Simulation summary

PBEsol ΔSCF on r2SCAN+rVV10 geometries run on pristine Rh(111), Cl atom (bonded to W, and to 2 Rh of the surface; Cl-W 2.59 Å, Cl-surface Rh 2.49 to 2.52 Å) of intact adsorbed WOCl4, surface coverage 1.01 nm⁻² (remark: its lab check passed, but had no case like this; partly dissociated, with a bond stretched by over 18%; at best metastable, as a reacted form is lower) finished: core-level Cl 2p3/2 binding energy (from the Fermi level, calibrated to one measured line) = 198.85 eV
r2SCAN molecular dynamics run on O/W(110) (2×1), θ = 0.5 ML, threefold-hollow adsorption, recoil ejection of W from the surface, single MD trajectory, 11.22 eV outward normal recoil of W (10 W-W, 1 W-O surface bonds, depth 1.20 Å below the top atom), cell area 1.13 nm², 0 K finished: magnetic moment within the W's atomic spheres (at 162.68 fs) = 4.31 μB, magnetic moment within the W's atomic spheres (at 210.68 fs) = 4.45 μB, magnetic moment within the W's atomic spheres (at 270.68 fs) = 4.50 μB